Relaxed structures from a DFT study of these cases:
- a Si vacancy with added H near the interface of Si3N4 on Si(001)
- a Si vacancy near the interface of Si3N4 on Si(001)

They can include metastable forms and reference structures, such as a clean host or a free molecule. Learned potentials proposed many of the starting structures, and made any amorphous part.

A periodic cell (H19N72Si162, charge -3), relaxed in r2SCAN:
253
Lattice="11.5491 0 0 0 11.5491 0 0.5542 0.4135 28.1478" pbc="T T T"
N 6.855 3.539 0.014
Si 6.562 8.952 0.036
N 11.397 5.027 0.07
N 6.551 10.641 0.103
H 0.139 5.971 0.293
N 4.039 3.934 0.447
N 4.158 0.226 0.555
Si 9.713 0.463 0.788
Si 9.923 4.567 0.98
Si 9.722 8.473 0.959
Si 2.479 3.465 1.139
Si 5.64 3.806 1.211
Si 2.549 11.524 1.229
Si 2.831 7.733 1.332
Si 5.647 11.421 1.404
Si 5.221 7.835 1.544
Si 9.976 2.378 2.215
Si 2.143 5.674 2.353
Si 9.786 6.404 2.372
Si 5.901 5.811 2.513
Si 9.649 10.214 2.472
Si 5.997 1.927 2.574
Si 2.178 9.645 2.575
Si 2.274 1.812 2.697
Si 5.733 9.683 2.921
Si 8.045 2.172 3.72
Si 0.2 6.061 3.707
Si 0.21 2.154 3.787
Si 7.893 6.054 3.773
Si 0.116 9.887 3.768
Si 3.985 5.784 3.9
Si 7.845 9.852 3.945
Si 4.152 1.947 4.054
Si 3.861 9.736 4.22
Si 0.212 4.115 5.119
Si 7.959 4.084 5.129
Si 0.188 0.229 5.2
Si 7.919 0.276 5.224
Si 0.198 7.931 5.157
Si 4.074 3.94 5.324
Si 3.974 7.709 5.345
Si 7.878 7.894 5.252
Si 4.028 0.129 5.489
Si 9.864 4.061 6.532
Si 9.835 0.187 6.606
Si 2.09 4.032 6.588
Si 6.056 4.046 6.588
Si 2.045 7.845 6.643
Si 5.962 7.843 6.63
Si 9.839 7.867 6.567
Si 2.04 0.198 6.696
Si 6.036 0.196 6.686
Si 9.858 2.152 7.928
Si 9.857 5.957 7.948
Si 2.083 2.147 8
Si 6.015 2.149 7.998
Si 2.092 5.931 7.99
Si 6.015 5.94 8.007
Si 2.099 9.774 7.995
Si 6.003 9.774 7.99
Si 9.841 9.782 7.958
Si 4.048 2.147 9.318
Si 7.96 2.152 9.33
Si 4.043 5.955 9.327
Si 4.049 9.781 9.329
Si 11.732 2.142 9.37
Si 0.197 5.939 9.369
Si 7.955 5.963 9.352
Si 0.197 9.76 9.373
Si 7.923 9.763 9.352
Si 4.052 0.187 10.634
Si 7.959 0.196 10.641
Si 0.214 0.18 10.672
Si 4.036 4.055 10.717
Si 7.949 4.056 10.739
Si 4.046 7.859 10.734
Si 11.759 4.055 10.765
Si 0.216 7.835 10.774
Si 7.944 7.858 10.767
Si 6.005 0.218 11.933
Si 2.146 0.207 12.015
Si 5.976 4.079 12.047
Si 9.861 11.681 12.037
Si 9.86 4.038 12.139
Si 2.142 4.065 12.136
Si 5.979 7.817 12.095
Si 2.147 7.865 12.16
Si 9.868 7.867 12.176
Si 5.958 2.125 13.316
Si 6.087 9.847 13.262
Si 9.92 2.035 13.382
Si 2.169 2.098 13.427
Si 2.108 9.878 13.415
Si 9.978 9.829 13.509
Si 2.159 5.945 13.602
Si 5.904 5.904 13.56
Si 9.813 5.94 13.563
Si 4.158 9.952 14.531
Si 7.913 2.008 14.563
Si 7.956 9.736 14.694
Si 11.82 2.014 14.806
Si 4.101 2.182 14.781
Si 7.831 5.852 14.916
Si 11.744 6.018 14.934
Si 0.324 10.033 14.992
Si 4.042 5.902 15.119
Si 4.141 8.182 15.975
Si 7.943 11.704 15.955
Si 4.184 11.766 16.015
Si 7.846 3.754 16.083
Si 11.644 3.941 16.057
Si 7.804 7.864 16.158
Si 11.866 8.01 16.221
Si 3.96 3.763 16.579
Si 0.399 0.54 16.721
H 2.938 11.766 16.828
H 9.613 9.799 17.177
Si 9.767 3.192 17.286
Si 9.775 8.306 17.307
Si 9.684 0.734 17.386
Si 2.35 8.654 17.365
Si 6.103 11.671 17.378
Si 5.925 8.509 17.46
Si 6.146 3.208 17.633
Si 1.648 3.299 17.66
N 1.984 10.108 18.131
N 1.041 1.661 18.2
N 6.107 10.11 18.187
N 6.283 1.536 18.451
N 2.795 7.39 18.526
H 6.403 6.65 18.815
N 5.68 7.361 18.752
N 9.783 4.039 18.876
N 6.64 4.322 18.947
N 1.32 4.513 18.937
H 11.599 7.211 18.89
H 6.847 10.057 18.899
N 4.019 5.088 19.433
Si 4.187 6.821 19.385
Si 1.378 7.374 19.51
N 11.084 9.9 19.518
Si 9.861 11.139 19.466
Si 9.814 8.699 19.616
Si 1.261 10.141 19.641
Si 8.214 4.067 19.671
Si 11.317 4.245 19.746
Si 0.632 1.337 19.936
N 8.678 10.028 20.121
Si 6.412 1.675 20.198
Si 5.36 4.287 20.179
Si 2.457 4.91 20.23
N 10.568 0.816 20.375
H 9.949 1.603 20.536
N 1.639 8.767 20.543
N 7.812 2.616 20.621
N 0.453 2.888 20.619
N 5.095 2.689 20.685
N 1.602 11.577 20.657
N 1.739 6.351 20.793
H 3.988 10.217 20.827
N 9.28 7.737 20.996
N 8.378 5.042 21.097
H 6.088 8.627 21.058
N 4.158 7.167 21.173
N 10.95 5.053 21.271
N 5.987 0.549 21.492
Si 2.577 7.742 21.497
H 6.504 5.769 21.606
Si 8.313 9.178 21.595
N 5.765 5.078 21.669
Si 9.595 6.133 21.68
N 3.064 4.378 21.792
N 6.584 9.185 21.755
N 3.961 10.398 21.833
Si 11.239 3.462 22.017
Si 8.281 3.583 21.996
Si 4.87 1.779 22.132
Si 2.606 11.482 22.119
Si 4.266 5.702 22.189
N 3.157 1.567 22.338
Si 5.671 10.561 22.267
N 9.769 2.783 22.389
H 11.583 8.712 22.4
Si 2.493 3.1 22.804
H 10.993 11.584 22.772
N 11.304 7.97 23.033
N 2.416 8.066 23.095
N 0.81 3.028 23.197
N 8.943 9.523 23.224
N 9.292 6.402 23.42
N 7.975 3.797 23.715
N 2.067 10.839 23.734
N 8.211 0.936 23.842
N 5.43 2.028 23.793
Si 9.815 8.078 23.812
N 10.873 11.525 23.785
Si 9.095 2.407 23.901
N 4.208 5.943 23.901
Si 1.105 7.43 23.907
N 6.032 10.822 23.981
N 1.348 5.787 24.081
H 4.417 7.926 24.223
Si 9.216 11.07 24.156
N 3.073 3.522 24.348
Si 2.656 9.261 24.268
Si 6.575 0.876 24.421
H 0.581 5.274 24.502
Si 8.387 5.317 24.473
Si 2.817 5.196 24.724
N 4.288 8.83 24.668
Si 0.792 11.536 24.733
Si 11.978 2.736 24.821
N 7.036 6.292 24.871
Si 4.457 2.791 25.043
Si 5.486 5.635 24.997
N 10.27 2.501 25.069
N 1.404 8.44 25.298
Si 5.548 9.768 25.266
N 1.294 1.479 25.508
N 10.098 8.395 25.537
N 5.231 4.132 25.769
N 8.806 10.833 25.837
N 11.943 4.074 25.888
N 9.113 4.879 26.006
N 11.894 10.717 26.117
N 6.574 1.004 26.166
Si 10.303 3.715 26.244
Si 11.665 9.039 26.238
N 3.924 1.724 26.291
N 6.979 8.836 26.259
Si 8.817 9.22 26.337
Si 6.762 7.074 26.425
N 2.81 5.33 26.466
N 4.745 10.576 26.505
N 5.186 6.514 26.55
Si 2.305 1.711 26.919
Si 5.037 0.631 26.985
H 4.034 10.036 26.979
Si 8.001 11.937 27.014
Si 1.414 4.568 27.144
Si 4.438 5.056 27.053
H 10.263 3.26 27.63
Si 8.586 5.088 27.676
N 7.791 6.587 27.665
Si 11.996 11.08 27.801
N 9.036 1.328 27.878
N 2.062 3.176 27.917
H 2.995 8.329 28.049
N 8.843 9.005 28.047
N 11.602 9.252 28.002
N 2.042 11.881 27.975
H 7.747 2.985 28.109
H 8.373 7.319 28.061

A periodic cell (H19N72Si162, charge -2, net moment 1 μB), relaxed in r2SCAN:
253
Lattice="11.5491 0 0 0 11.5491 0 0.5542 0.4135 28.1478" pbc="T T T"
N 6.871 3.538 0.026
Si 6.565 8.954 0.021
N 11.41 5.033 0.101
N 6.562 10.641 0.115
H 0.116 5.997 0.277
N 4.043 3.933 0.46
N 4.162 0.232 0.567
Si 9.72 0.464 0.783
Si 9.923 4.571 0.977
Si 9.724 8.479 0.951
Si 2.486 3.457 1.139
Si 5.646 3.801 1.207
Si 2.553 11.519 1.226
Si 2.827 7.721 1.321
Si 5.652 11.416 1.401
Si 5.223 7.836 1.535
Si 9.972 2.372 2.21
Si 2.137 5.661 2.342
Si 9.779 6.401 2.374
Si 5.893 5.81 2.504
Si 9.644 10.207 2.474
Si 6 1.917 2.569
Si 2.175 9.635 2.567
Si 2.274 1.802 2.699
Si 5.726 9.678 2.92
Si 8.044 2.158 3.721
Si 0.195 6.054 3.7
Si 0.208 2.144 3.783
Si 7.884 6.048 3.769
Si 0.112 9.877 3.761
Si 3.978 5.768 3.888
Si 7.837 9.843 3.945
Si 4.154 1.925 4.05
Si 3.852 9.728 4.213
Si 0.197 4.103 5.108
Si 7.942 4.074 5.115
Si 0.184 7.921 5.143
Si 0.179 0.217 5.189
Si 7.906 0.263 5.221
Si 7.865 7.883 5.241
Si 4.06 3.921 5.3
Si 3.963 7.697 5.32
Si 4.016 0.115 5.487
Si 9.844 4.048 6.515
Si 9.824 0.169 6.596
Si 2.077 4.022 6.566
Si 6.034 4.022 6.563
Si 2.037 7.839 6.619
Si 5.944 7.831 6.604
Si 9.825 7.852 6.553
Si 2.027 0.193 6.687
Si 6.024 0.176 6.679
Si 9.832 2.137 7.915
Si 9.835 5.937 7.934
Si 2.056 2.141 7.989
Si 5.993 2.132 7.979
Si 2.073 5.921 7.966
Si 5.986 5.921 7.965
Si 2.084 9.76 7.981
Si 5.987 9.751 7.977
Si 9.825 9.76 7.953
Si 4.027 2.138 9.3
Si 7.929 2.128 9.311
Si 4.027 5.942 9.298
Si 7.914 5.932 9.311
Si 11.729 5.917 9.345
Si 7.903 9.732 9.339
Si 4.037 9.765 9.314
Si 11.705 2.132 9.354
Si 0.184 9.736 9.359
Si 4.037 0.172 10.611
Si 7.922 0.17 10.614
Si 11.74 0.161 10.643
Si 4.019 4.049 10.691
Si 7.908 4.041 10.705
Si 11.736 4.041 10.748
Si 4.034 7.837 10.709
Si 7.901 7.808 10.73
Si 11.745 7.805 10.752
Si 5.98 0.203 11.931
Si 2.127 0.188 11.982
Si 5.951 4.06 12.039
Si 9.826 11.657 11.991
Si 2.13 4.049 12.108
Si 9.814 4.032 12.092
Si 2.134 7.822 12.132
Si 5.955 7.801 12.091
Si 9.813 7.789 12.113
Si 9.866 2.034 13.308
Si 5.925 2.11 13.322
Si 6.035 9.835 13.268
Si 2.168 2.08 13.387
Si 2.097 9.839 13.359
Si 9.863 9.754 13.394
Si 2.154 5.91 13.594
Si 5.898 5.885 13.555
Si 9.794 5.899 13.553
Si 7.896 1.994 14.549
Si 4.109 9.948 14.549
Si 11.776 1.973 14.678
Si 7.912 9.725 14.693
Si 4.071 2.17 14.795
Si 11.759 9.813 14.797
Si 7.826 5.824 14.92
Si 11.735 5.918 14.921
Si 4.046 5.875 15.108
Si 4.139 8.153 15.962
Si 7.937 11.701 15.959
Si 7.88 3.722 16.092
Si 11.704 3.836 16.062
Si 4.141 11.761 16.05
Si 7.806 7.845 16.156
Si 0.319 7.914 16.21
Si 11.773 11.732 16.193
Si 3.954 3.77 16.595
H 2.905 11.767 16.874
H 9.664 9.769 17.102
Si 9.761 0.689 17.326
Si 9.82 3.154 17.292
Si 9.787 8.283 17.304
Si 2.366 8.613 17.373
Si 6.092 11.668 17.379
Si 5.923 8.493 17.453
Si 6.158 3.202 17.636
Si 1.684 3.311 17.759
N 2.02 10.057 18.123
N 6.118 10.096 18.167
N 1.267 1.817 18.414
N 6.294 1.529 18.456
N 2.794 7.36 18.535
N 5.675 7.343 18.736
H 6.4 6.635 18.804
N 9.803 4.006 18.882
N 6.644 4.318 18.945
N 1.299 4.622 18.944
H 11.604 7.261 18.931
H 6.863 10.048 18.875
Si 4.188 6.81 19.395
N 4.015 5.082 19.456
Si 1.39 7.386 19.545
N 11.13 9.917 19.509
Si 9.945 11.181 19.468
Si 9.847 8.739 19.611
Si 1.31 10.164 19.635
Si 8.226 4.065 19.666
Si 11.337 4.268 19.772
Si 0.74 1.423 19.973
N 8.729 10.085 20.116
Si 6.418 1.679 20.21
Si 5.361 4.286 20.187
Si 2.439 4.928 20.259
N 10.646 0.876 20.352
H 10.016 1.651 20.522
N 7.815 2.626 20.631
N 1.68 8.791 20.555
N 5.098 2.69 20.691
N 0.494 2.965 20.702
N 1.635 11.579 20.686
N 1.752 6.379 20.842
H 3.992 10.203 20.864
N 9.292 7.776 20.987
N 8.376 5.062 21.082
H 6.108 8.636 21.072
N 4.182 7.174 21.184
N 10.938 5.104 21.286
N 5.995 0.562 21.51
Si 2.607 7.767 21.515
H 6.505 5.773 21.603
Si 8.339 9.222 21.579
N 5.775 5.075 21.679
Si 9.583 6.165 21.668
N 6.612 9.215 21.743
N 3.069 4.391 21.817
N 3.979 10.399 21.868
Si 8.278 3.611 21.997
Si 4.869 1.79 22.142
Si 11.238 3.526 22.06
Si 2.62 11.486 22.136
Si 4.275 5.704 22.198
Si 5.688 10.573 22.275
N 3.159 1.579 22.366
N 9.77 2.821 22.403
H 11.601 8.711 22.381
Si 2.486 3.113 22.82
H 11.006 11.621 22.78
N 11.319 7.998 23.047
N 2.436 8.079 23.116
N 0.806 3.066 23.24
N 8.958 9.556 23.223
N 9.278 6.439 23.412
N 7.969 3.828 23.721
N 5.434 2.039 23.807
Si 9.822 8.105 23.802
N 2.082 10.851 23.764
N 10.883 11.555 23.794
N 8.216 0.959 23.855
Si 9.091 2.437 23.908
N 4.215 5.951 23.915
Si 1.116 7.445 23.913
N 6.047 10.831 23.995
N 1.351 5.803 24.104
H 4.425 7.936 24.243
Si 9.227 11.095 24.157
Si 2.667 9.273 24.287
Si 6.581 0.889 24.427
N 3.076 3.532 24.368
H 0.58 5.289 24.511
Si 8.387 5.349 24.468
Si 2.821 5.205 24.734
N 4.296 8.835 24.698
Si 0.799 11.547 24.74
Si 11.97 2.747 24.847
N 7.034 6.313 24.888
Si 5.489 5.644 25.009
N 10.259 2.519 25.087
Si 4.46 2.802 25.051
N 1.413 8.446 25.316
Si 5.554 9.783 25.274
N 1.287 1.489 25.533
N 10.102 8.404 25.539
N 5.239 4.14 25.786
N 8.814 10.846 25.844
N 11.937 4.084 25.919
N 9.115 4.914 26.009
N 11.889 10.725 26.123
N 6.578 1.014 26.18
Si 10.294 3.739 26.25
Si 11.668 9.045 26.236
N 3.925 1.738 26.308
N 6.986 8.846 26.281
Si 8.827 9.232 26.335
Si 6.762 7.081 26.44
N 2.813 5.334 26.485
N 4.759 10.585 26.525
N 5.189 6.521 26.573
Si 2.306 1.72 26.927
Si 5.04 0.644 26.99
H 4.021 10.055 26.968
Si 8.005 11.943 27.016
Si 4.442 5.061 27.062
Si 1.418 4.577 27.159
H 10.224 3.279 27.636
Si 8.585 5.101 27.675
N 7.781 6.594 27.694
Si 12.001 11.082 27.799
N 9.031 1.33 27.899
N 2.058 3.181 27.939
H 2.994 8.313 28.04
N 11.609 9.258 28.01
N 2.043 11.883 27.985
H 7.766 2.985 28.114
H 8.384 7.324 28.062
N 8.85 9.007 28.05

A periodic cell (H19N72Si162, charge -4, net moment 1 μB), relaxed in r2SCAN:
253
Lattice="11.5491 0 0 0 11.5491 0 0.5542 0.4135 28.1478" pbc="T T T"
N 6.858 3.552 0.013
Si 6.564 8.962 0.038
N 11.397 5.043 0.084
N 6.551 10.649 0.107
H 0.15 5.979 0.327
N 4.04 3.934 0.454
N 4.155 0.231 0.559
Si 9.71 0.474 0.794
Si 9.918 4.585 0.987
Si 9.721 8.486 0.964
Si 2.48 3.468 1.149
Si 5.643 3.808 1.213
Si 2.545 11.524 1.232
Si 2.827 7.731 1.323
Si 5.643 11.423 1.408
Si 5.215 7.836 1.535
Si 9.973 2.391 2.213
Si 2.138 5.673 2.349
Si 9.782 6.42 2.375
Si 5.897 5.813 2.508
Si 9.645 10.229 2.472
Si 5.994 1.925 2.571
Si 2.166 9.639 2.566
Si 2.265 1.808 2.696
Si 5.723 9.679 2.917
Si 8.041 2.168 3.712
Si 0.193 6.051 3.705
Si 0.201 2.147 3.784
Si 7.887 6.052 3.766
Si 0.107 9.878 3.764
Si 3.977 5.779 3.889
Si 7.837 9.848 3.933
Si 4.144 1.935 4.043
Si 3.847 9.724 4.21
Si 0.207 4.104 5.115
Si 7.95 4.078 5.118
Si 0.18 0.219 5.196
Si 7.911 0.268 5.215
Si 0.194 7.921 5.152
Si 7.87 7.89 5.24
Si 4.059 3.926 5.307
Si 3.96 7.699 5.335
Si 4.015 0.116 5.479
Si 9.854 4.043 6.52
Si 9.825 0.169 6.597
Si 2.081 4.01 6.582
Si 6.038 4.027 6.565
Si 2.035 7.825 6.638
Si 5.95 7.832 6.607
Si 9.83 7.85 6.554
Si 2.03 0.178 6.69
Si 6.024 0.179 6.671
Si 9.844 2.134 7.914
Si 9.84 5.938 7.93
Si 9.828 9.762 7.945
Si 2.078 2.126 7.992
Si 5.997 2.133 7.975
Si 2.083 5.91 7.978
Si 5.99 5.921 7.965
Si 2.092 9.753 7.986
Si 5.99 9.754 7.971
Si 4.041 2.122 9.309
Si 7.938 2.129 9.307
Si 0.183 5.91 9.345
Si 4.037 5.93 9.307
Si 7.919 5.932 9.31
Si 7.906 9.733 9.335
Si 4.042 9.753 9.319
Si 11.719 2.118 9.354
Si 0.185 9.73 9.358
Si 4.051 0.158 10.623
Si 7.927 0.17 10.614
Si 4.035 4.036 10.7
Si 7.915 4.038 10.706
Si 11.748 4.031 10.746
Si 4.042 7.827 10.717
Si 7.902 7.808 10.732
Si 11.749 11.701 10.65
Si 11.749 7.801 10.752
Si 5.992 0.193 11.939
Si 2.137 0.176 11.987
Si 5.965 4.051 12.045
Si 9.83 11.653 11.992
Si 2.14 4.042 12.108
Si 9.824 4.026 12.088
Si 2.138 7.813 12.13
Si 5.96 7.792 12.098
Si 9.817 7.782 12.109
Si 9.868 2.03 13.307
Si 5.934 2.102 13.327
Si 6.043 9.825 13.274
Si 2.176 2.074 13.387
Si 9.863 9.745 13.39
Si 2.107 9.827 13.362
Si 2.16 5.906 13.594
Si 5.908 5.877 13.559
Si 9.804 5.892 13.552
Si 7.903 1.985 14.557
Si 4.117 9.941 14.557
Si 11.779 1.972 14.674
Si 7.918 9.715 14.7
Si 4.078 2.163 14.799
Si 11.761 9.797 14.79
Si 7.836 5.816 14.923
Si 11.743 5.911 14.928
Si 4.052 5.871 15.111
Si 4.147 8.147 15.971
Si 7.94 11.691 15.965
Si 7.886 3.717 16.097
Si 11.711 3.828 16.07
Si 4.144 11.757 16.056
Si 7.812 7.836 16.163
Si 0.327 7.909 16.216
Si 11.755 11.72 16.166
Si 3.96 3.769 16.591
H 2.913 11.768 16.887
H 9.661 9.765 17.125
Si 9.763 0.683 17.326
Si 9.825 3.146 17.293
Si 9.792 8.277 17.309
Si 2.375 8.612 17.381
Si 6.094 11.661 17.381
Si 5.93 8.488 17.46
Si 6.16 3.2 17.633
Si 1.698 3.308 17.762
N 2.044 10.049 18.146
N 6.121 10.091 18.18
N 1.305 1.82 18.438
N 6.297 1.525 18.46
N 2.801 7.358 18.549
H 6.401 6.623 18.803
N 5.686 7.344 18.755
N 9.807 4.002 18.888
N 6.646 4.316 18.949
N 1.302 4.623 18.948
H 11.611 7.26 18.941
H 6.874 10.045 18.877
Si 4.194 6.81 19.404
N 4.019 5.083 19.464
N 11.139 9.914 19.517
Si 9.957 11.18 19.464
Si 1.396 7.386 19.553
Si 9.856 8.737 19.611
Si 1.32 10.161 19.646
Si 8.229 4.062 19.667
Si 11.34 4.267 19.774
Si 0.754 1.424 19.98
N 8.739 10.086 20.117
Si 6.419 1.678 20.209
Si 5.365 4.284 20.188
Si 2.442 4.927 20.262
N 10.656 0.874 20.354
H 10.026 1.652 20.511
N 7.816 2.625 20.635
N 1.678 8.787 20.572
N 5.099 2.689 20.693
N 0.494 2.966 20.707
N 1.638 11.575 20.701
N 1.754 6.376 20.85
H 3.994 10.209 20.866
N 9.296 7.776 20.989
N 8.377 5.062 21.082
H 6.121 8.65 21.052
N 4.184 7.172 21.194
N 10.939 5.106 21.288
N 5.995 0.562 21.51
Si 2.608 7.762 21.526
H 6.506 5.771 21.609
Si 8.347 9.225 21.579
N 5.777 5.072 21.683
Si 9.583 6.166 21.671
N 6.618 9.218 21.739
N 3.07 4.386 21.818
N 3.983 10.398 21.871
Si 8.279 3.611 21.998
Si 4.87 1.79 22.144
Si 11.239 3.529 22.063
Si 2.623 11.483 22.145
Si 4.276 5.699 22.202
Si 5.692 10.574 22.277
N 3.16 1.578 22.37
N 9.77 2.824 22.404
H 11.604 8.709 22.386
Si 2.486 3.112 22.824
H 11.008 11.626 22.78
N 11.32 7.998 23.052
N 2.436 8.078 23.126
N 0.806 3.068 23.242
N 8.961 9.559 23.221
N 9.277 6.44 23.413
N 7.968 3.829 23.72
N 8.217 0.962 23.85
N 5.436 2.04 23.805
Si 9.822 8.107 23.808
N 2.084 10.85 23.769
N 10.885 11.556 23.793
Si 9.091 2.439 23.909
N 4.213 5.95 23.915
Si 1.115 7.447 23.923
N 6.05 10.831 23.992
N 1.35 5.803 24.106
H 4.43 7.937 24.236
Si 9.228 11.098 24.159
Si 2.668 9.272 24.297
Si 6.582 0.89 24.428
N 3.077 3.534 24.367
H 0.583 5.292 24.53
Si 8.385 5.349 24.472
Si 2.82 5.206 24.738
N 4.302 8.835 24.692
Si 0.799 11.55 24.746
Si 11.968 2.75 24.851
N 7.031 6.315 24.88
Si 5.487 5.645 25.011
N 10.258 2.522 25.087
Si 4.461 2.802 25.053
N 1.411 8.45 25.322
Si 5.561 9.78 25.276
N 1.289 1.493 25.527
N 10.099 8.41 25.538
N 5.237 4.142 25.783
N 8.808 10.849 25.839
N 11.934 4.088 25.918
N 9.113 4.913 26.006
N 11.886 10.729 26.125
N 6.576 1.018 26.175
Si 11.665 9.051 26.247
N 3.925 1.736 26.301
Si 10.291 3.741 26.255
N 6.983 8.851 26.264
Si 8.82 9.237 26.338
Si 6.759 7.09 26.435
N 2.812 5.34 26.482
N 4.75 10.589 26.511
N 5.188 6.522 26.566
Si 2.307 1.723 26.929
Si 8.002 0.399 27.019
Si 5.038 0.643 26.992
H 4.042 10.046 26.986
Si 4.44 5.063 27.065
Si 1.415 4.581 27.162
H 10.224 3.28 27.638
Si 8.585 5.109 27.68
N 7.787 6.604 27.675
Si 11.994 11.091 27.808
N 9.036 1.339 27.883
N 2.062 3.185 27.928
H 2.989 8.327 28.041
N 8.846 9.018 28.047
N 11.602 9.263 28.01
N 2.042 11.887 27.977
H 7.754 2.999 28.103
H 8.376 7.335 28.064
